BaPt3 (R-3m) by r2SCAN+SOC => DOS near E$_{F}$ (about ±0.2 eV) 0.526 states/eV per atom